[r²SCAN] Na₂K (space group P6₃/mmc): average volume of potassium atoms by Bader partitioning = 35.1 Å³, average volume of sodium atoms by Bader partitioning = 46.4 Å³
[r²SCAN] MnHfAs (space group P2₁/m): average volume of hafnium atoms by Bader partitioning = 14.4 Å³, average volume of manganese atoms by Bader partitioning = 13.0 Å³, average volume of arsenic atoms by Bader partitioning = 20.5 Å³
[r2SCAN+U] NbSnTiO₆ (space group P3̄1c): average volume of titanium atoms by Bader partitioning = 7.0 Å³, average volume of tin atoms by Bader partitioning = 11.2 Å³, average volume of niobium atoms by Bader partitioning = 9.2 Å³, average volume of oxygen atoms by Bader partitioning = 12.6 Å³
[r²SCAN] Zr₂Ba₅N₆ (space group P1̄): average volume of barium atoms by Bader partitioning = 27.2 Å³, average volume of zirconium atoms by Bader partitioning = 13.3 Å³, average volume of nitrogen atoms by Bader partitioning = 20.2 Å³
[r²SCAN] Ga₆PtRh₅ (space group Immm): average volume of rhodium atoms by Bader partitioning = 16.3 Å³, average volume of platinum atoms by Bader partitioning = 18.5 Å³, average volume of gallium atoms by Bader partitioning = 10.9 Å³
[r²SCAN] MgPtZn4 (space group P6/mmm): average volume of magnesium atoms by Bader partitioning = 5.5 Å³, average volume of platinum atoms by Bader partitioning = 22.8 Å³, average volume of zinc atoms by Bader partitioning = 14.9 Å³
[r²SCAN] Cr₂Sr₅N₆ (space group C2/c): average volume of strontium atoms by Bader partitioning = 18.7 Å³, average volume of chromium atoms by Bader partitioning = 8.8 Å³, average volume of nitrogen atoms by Bader partitioning = 18.4 Å³
[r²SCAN] InRh₃La₂ (space group R3̄m): average volume of lanthanum atoms by Bader partitioning = 21.1 Å³, average volume of rhodium atoms by Bader partitioning = 21.1 Å³, average volume of indium atoms by Bader partitioning = 17.7 Å³
[r²SCAN] Au₄Ag₇Sb (space group C2/m): average volume of silver atoms by Bader partitioning = 16.5 Å³, average volume of gold atoms by Bader partitioning = 19.8 Å³, average volume of antimony atoms by Bader partitioning = 21.2 Å³
[r2SCAN+U+rVV10] CsKCoCl4 (space group P21/m): average volume of cesium atoms by Bader partitioning = 37.9 Å³, average volume of potassium atoms by Bader partitioning = 21.1 Å³, average volume of cobalt atoms by Bader partitioning = 12.4 Å³, average volume of chlorine atoms by Bader partitioning = 33.6 Å³
[r²SCAN] potassium (K) (space group Fm3̄m): average volume of potassium atoms by Bader partitioning = 67.4 Å³
[r2SCAN+rVV10] Ba4BiSe2 (space group I41/amd): average volume of barium atoms by Bader partitioning = 33.2 Å³, average volume of bismuth atoms by Bader partitioning = 68.6 Å³, average volume of selenium atoms by Bader partitioning = 45.3 Å³
[r2SCAN+rVV10] TaKSe₃ (space group P6₃mc): average volume of potassium atoms by Bader partitioning = 22.4 Å³, average volume of tantalum atoms by Bader partitioning = 13.2 Å³, average volume of selenium atoms by Bader partitioning = 34.2 Å³
[r2SCAN+rVV10] C10H8O5 (space group P-1): average volume of carbon atoms by Bader partitioning = 10.0 Å³, average volume of hydrogen atoms by Bader partitioning = 3.8 Å³, average volume of oxygen atoms by Bader partitioning = 16.9 Å³
[r²SCAN] YNi5P2 (space group Immm): average volume of yttrium atoms by Bader partitioning = 14.0 Å³, average volume of nickel atoms by Bader partitioning = 11.9 Å³, average volume of phosphorus atoms by Bader partitioning = 14.3 Å³
[r2SCAN+rVV10] GePO₃F (space group P2₁/c): average volume of germanium atoms by Bader partitioning = 20.7 Å³, average volume of phosphorus atoms by Bader partitioning = 2.7 Å³, average volume of oxygen atoms by Bader partitioning = 14.9 Å³, average volume of fluorine atoms by Bader partitioning = 16.1 Å³
[r²SCAN] WAs2 (space group C2/m): average volume of tungsten atoms by Bader partitioning = 14.7 Å³, average volume of arsenic atoms by Bader partitioning = 18.2 Å³
[r²SCAN] Ti3Si2 (space group P4/mbm): average volume of titanium atoms by Bader partitioning = 11.6 Å³, average volume of silicon atoms by Bader partitioning = 20.4 Å³
[r²SCAN] ZnNbSc₂ (space group P4/mmm): average volume of scandium atoms by Bader partitioning = 12.4 Å³, average volume of niobium atoms by Bader partitioning = 29.3 Å³, average volume of zinc atoms by Bader partitioning = 23.9 Å³
[r²SCAN] Hf2AgC (space group Cmcm): average volume of hafnium atoms by Bader partitioning = 14.2 Å³, average volume of silver atoms by Bader partitioning = 22.5 Å³, average volume of carbon atoms by Bader partitioning = 13.9 Å³
[r2SCAN+rVV10] guanine (C₅H₅N₅O) (space group P2₁/c): average volume of carbon atoms by Bader partitioning = 7.5 Å³, average volume of hydrogen atoms by Bader partitioning = 3.8 Å³, average volume of oxygen atoms by Bader partitioning = 17.3 Å³, average volume of nitrogen atoms by Bader partitioning = 14.1 Å³
[r²SCAN] Sn₇Pd₂La₃ (space group Cmmm): average volume of lanthanum atoms by Bader partitioning = 24.4 Å³, average volume of palladium atoms by Bader partitioning = 22.6 Å³, average volume of tin atoms by Bader partitioning = 27.9 Å³
[r²SCAN] Al₂₃Ni₆Yb₄ (space group C2/m): average volume of ytterbium atoms by Bader partitioning = 15.8 Å³, average volume of nickel atoms by Bader partitioning = 28.2 Å³, average volume of aluminum atoms by Bader partitioning = 13.0 Å³
[r²SCAN] Mn₂GeSe₄ olivine: average volume of manganese atoms by Bader partitioning = 12.8 Å³, average volume of germanium atoms by Bader partitioning = 15.8 Å³, average volume of selenium atoms by Bader partitioning = 30.7 Å³
[r2SCAN+U] LiCo2O4 (space group P2/m): average volume of lithium atoms by Bader partitioning = 3.0 Å³, average volume of cobalt atoms by Bader partitioning = 6.9 Å³, average volume of oxygen atoms by Bader partitioning = 12.0 Å³
[r²SCAN] RbBaZnF6 (space group Imma): average volume of rubidium atoms by Bader partitioning = 28.0 Å³, average volume of barium atoms by Bader partitioning = 24.5 Å³, average volume of zinc atoms by Bader partitioning = 7.4 Å³, average volume of fluorine atoms by Bader partitioning = 16.5 Å³
[r²SCAN] Ni₄La₂Ge₃As (space group P4mm): average volume of lanthanum atoms by Bader partitioning = 20.9 Å³, average volume of nickel atoms by Bader partitioning = 13.9 Å³, average volume of germanium atoms by Bader partitioning = 18.5 Å³, average volume of arsenic atoms by Bader partitioning = 20.2 Å³
[r2SCAN+U] V₂P₂O₇ (space group C2/m): average volume of vanadium atoms by Bader partitioning = 11.0 Å³, average volume of phosphorus atoms by Bader partitioning = 2.6 Å³, average volume of oxygen atoms by Bader partitioning = 13.7 Å³
[r2SCAN+rVV10] C₁₁H₁₄Cl₂F₄N₂OOs (space group P1̄): average volume of fluorine atoms by Bader partitioning = 14.9 Å³
[r²SCAN] Pd5Ga2Sn (space group I4/mcm): average volume of palladium atoms by Bader partitioning = 17.0 Å³, average volume of gallium atoms by Bader partitioning = 11.7 Å³, average volume of tin atoms by Bader partitioning = 16.3 Å³
[r2SCAN+rVV10] AgBa₂As₃ (space group Fmmm): average volume of barium atoms by Bader partitioning = 27.5 Å³, average volume of silver atoms by Bader partitioning = 24.7 Å³, average volume of arsenic atoms by Bader partitioning = 29.7 Å³
[r²SCAN] Al₄Ag₄Ba₃ (space group Cmcm): average volume of barium atoms by Bader partitioning = 30.4 Å³, average volume of silver atoms by Bader partitioning = 32.8 Å³, average volume of aluminum atoms by Bader partitioning = 17.2 Å³